Computed values

a-HfO2 with a surface OH coverage of 6.7 per nm², 1-hexene adsorbed, 1.19 nm² surface unit cell
functional: r2SCAN+rVV10
remark: one patch of a glass that a learned potential made
change in the cell's dipole moment on adsorption (positive if its positive end points outward): -0.02 e Å
zero-point correction to the adsorption energy: 0.03 eV
harmonic entropy of adsorption (250 °C, 1 bar): -168 J/(mol K)

amorphous Si3N4 film surface with NH2 and NH site densities of 4.3 and 4.3 nm⁻², respectively, H2 adsorbed on a full inhibitor layer of benzotriazole (bound by benzotriazole + NH2* → C6H4N3* + NH3; 3.4 per nm²), 1.16 nm² surface unit cell
functional: r2SCAN+rVV10
remark: one patch of a glass that a learned potential made; the slab has a lower form
change in the cell's dipole moment on adsorption (positive if its positive end points outward): -0.01 e Å
zero-point correction to the adsorption energy: 0.05 eV
harmonic entropy of adsorption (250 °C, 1 bar): -74 J/(mol K)

a-SiO2 with a surface OH coverage of 4.1 per nm², H2O adsorbed on a full inhibitor layer of (dimethylamino)trimethylsilane (bound by SiMe3(NMe2) + H* → SiC3H9* + C2H7N; 2.8 per nm²), 1.45 nm² surface unit cell
functional: r2SCAN+rVV10
remark: one patch of a glass that a learned potential made; the slab has a lower form
change in the cell's dipole moment on adsorption (positive if its positive end points outward): 0.06 e Å
zero-point correction to the adsorption energy: 0.08 eV
harmonic entropy of adsorption (250 °C, 1 bar): -130 J/(mol K)

bare Ru(0001) slab, H2O adsorbed on a full inhibitor layer of butylphosphonic acid (bound by BuPO3H2 → PC4H10O3* + ½ H2; 5.7 per nm²), 1.57 nm² surface unit cell
functional: r2SCAN+rVV10
remark: includes a rearrangement of the surface
change in the cell's dipole moment on adsorption (positive if its positive end points outward): -0.02 e Å
change in work function on adsorption: 0.03 eV
zero-point correction to the adsorption energy: 0.12 eV
harmonic entropy of adsorption (250 °C, 1 bar): -176 J/(mol K)

disordered RuO2 on Ru(0001) with an OH density of 3.8 nm⁻² (ruthenium native-oxide model), tetrakis(dimethylamido)hafnium adsorbed, 1.57 nm² surface unit cell
functional: r2SCAN+rVV10
remark: a structure isn't fully relaxed; includes a change of the surface's moments; includes a rearrangement of the surface; one patch of a glass that a learned potential made
change in the cell's dipole moment on adsorption (positive if its positive end points outward): 1.12 e Å
change in work function on adsorption: -1.29 eV
zero-point correction to the adsorption energy: 0.17 eV
harmonic entropy of adsorption (250 °C, 1 bar): -283 J/(mol K)

a-Ta2O5 with a surface OH coverage of 4.7 per nm², tris(acetylacetonato)ruthenium adsorbed, 1.27 nm² surface unit cell
functional: r2SCAN+rVV10
remark: crowded by its periodic images; one patch of a glass that a learned potential made; the slab has a lower form
change in the cell's dipole moment on adsorption (positive if its positive end points outward): 0.54 e Å
zero-point correction to the adsorption energy: 0.09 eV
harmonic entropy of adsorption (250 °C, 1 bar): -265 J/(mol K)

bare W(110) slab, octylphosphonic acid adsorbed, 1.48 nm² surface unit cell
functional: r2SCAN+rVV10
remark: crowded by its periodic images
change in the cell's dipole moment on adsorption (positive if its positive end points outward): 0.84 e Å
change in work function on adsorption: -1.02 eV
zero-point correction to the adsorption energy: -0.05 eV
harmonic entropy of adsorption (250 °C, 1 bar): -248 J/(mol K)

bare Co(0001), bis(cyclopentadienyl)dihydridomolybdenum adsorbed, 0.84 nm² cell
functional: r2SCAN+rVV10
remark: crowded by its periodic images; the adsorbed molecule has a nearly broken bond
change in the cell's dipole moment on adsorption (positive if its positive end points outward): 0.78 e Å
change in work function on adsorption: -1.68 eV
zero-point correction to the adsorption energy: -0.19 eV
harmonic entropy of adsorption (250 °C, 1 bar): -189 J/(mol K)

silicon (100) surface, 2×1 dimer reconstruction, with one chlorine atom on each dimer atom, PH3 adsorbed, 1.18 nm² surface unit cell
functional: r2SCAN+rVV10
change in the cell's dipole moment on adsorption (positive if its positive end points outward): -0.01 e Å
zero-point correction to the adsorption energy: 0.02 eV
harmonic entropy of adsorption (250 °C, 1 bar): -94 J/(mol K)

AlN(0001), with NH2 on three in four of the top Al atoms and NH3 on the rest, (cyclopentadienyl)tris(dimethylamido)hafnium adsorbed, 1.00 nm² cell
functional: r2SCAN+rVV10
remark: the polar slab has an unscreened field
change in the cell's dipole moment on adsorption (positive if its positive end points outward): 0.04 e Å
zero-point correction to the adsorption energy: 0.03 eV
harmonic entropy of adsorption (250 °C, 1 bar): -216 J/(mol K)

(2×1)-reconstructed Si0.5Ge0.5(100) with each dimer atom capped by one H, PH3 adsorbed, 1.22 nm² surface unit cell
functional: r2SCAN+rVV10
remark: one random arrangement of the alloy
change in the cell's dipole moment on adsorption (positive if its positive end points outward): 0.09 e Å
zero-point correction to the adsorption energy: 0.04 eV
harmonic entropy of adsorption (250 °C, 1 bar): -111 J/(mol K)

pristine NiSi(010) in the Pnma setting, where b is the smallest lattice parameter, MoCl5 adsorbed, 1.13 nm² surface unit cell
functional: r2SCAN+rVV10
remark: the slab has a lower form
change in the cell's dipole moment on adsorption (positive if its positive end points outward): -0.44 e Å
change in work function on adsorption: 0.72 eV
zero-point correction to the adsorption energy: 0.04 eV
harmonic entropy of adsorption (250 °C, 1 bar): -210 J/(mol K)